Task: estimate the PBEsol result for Lu6In2O in Fm-3m (-1% biaxial strain in the (001) plane).
Answer: density of states within about 0.2 eV of the Fermi level 0.838 states/eV per atom, energy relative to the unstrained cell 2.115 meV/atom and mean in-plane stress, positive in tension -1.518 GPa

Task: estimate the r2SCAN result for W₇Ge in I4/mmm, no. 139.
Answer: density of states within about 0.2 eV of the Fermi level 0.495 states/eV per atom

Task: estimate the vdW-DF2 result for ZrNb4 in C2/m.
Answer: density of states within about 0.2 eV of the Fermi level 1.720 states/eV per atom

Task: estimate the r2SCAN result for Gd₂CoAl₄Ge₂ in I4/mmm, no. 139.
Answer: density of states within about 0.2 eV of the Fermi level 0.271 states/eV per atom, spin polarisation near the Fermi level -14.18 % and largest spin moment on one atom 6.851 μB

Task: estimate the r2SCAN result for CrAl5 in P-62m.
Answer: density of states within about 0.2 eV of the Fermi level 0.641 states/eV per atom, spin polarisation near the Fermi level -69.81 % and largest spin moment on one atom 1.987 μB

Task: estimate the HSE06 result for NbSnSSe₃ in Cm, no. 8.
Answer: density of states within about 0.2 eV of the Fermi level 0.259 states/eV per atom

Task: estimate the LDA result for FeIn4 in Im-3m.
Answer: density of states within about 0.2 eV of the Fermi level 0.892 states/eV per atom

Q: What does HSE06 give for TiNi₅As in P4/mmm, no. 123?
A: The density of states within about 0.2 eV of the Fermi level is 0.258 states/eV per atom.

Q: What does TASK give for YSc₂Pd₃ in P4/mmm, no. 123 (-0.8% biaxial strain in the (001) plane)?
A: The density of states within about 0.2 eV of the Fermi level is 0.558 states/eV per atom.

Task: estimate the PBEsol+U result for DyAgCu₄ in F4̄3m, no. 216.
Answer: density of states within about 0.2 eV of the Fermi level 1.730 states/eV per atom, spin polarisation near the Fermi level -70.46 % and largest spin moment on one atom 4.931 μB

Task: estimate the LAK result for Sn₂SSe in P4̄m2, no. 115.
Answer: density of states within about 0.2 eV of the Fermi level 0.550 states/eV per atom and mean Fermi velocity 4.890 10⁵ m/s

Q: What does HSE06 give for KAgCl₃ in R3̄c, no. 167 (-0.8% biaxial strain in the (0001) plane) (remark: doubtful: the run may have ended in a false, metastable or unconverged electronic or spin state)?
A: The density of states within about 0.2 eV of the Fermi level is 0.220 states/eV per atom.

Task: estimate the PBEsol result for Hf₂Ta₃N₄ in P3̄m1, no. 164.
Answer: density of states within about 0.2 eV of the Fermi level 0.306 states/eV per atom

Q: What does LDA give for Nb₄Ni₃Rh in Pmmm, no. 47?
A: The density of states within about 0.2 eV of the Fermi level is 0.890 states/eV per atom.

Task: estimate the WC result for PtAg in Pm3̄m, no. 221.
Answer: density of states within about 0.2 eV of the Fermi level 1.224 states/eV per atom and mean Fermi velocity 3.170 10⁵ m/s

Q: What does r2SCAN give for Co4PtMn3 in R3m?
A: The density of states within about 0.2 eV of the Fermi level is 0.645 states/eV per atom, the spin polarisation near the Fermi level is -51.33 % and the largest spin moment on one atom is 3.778 μB.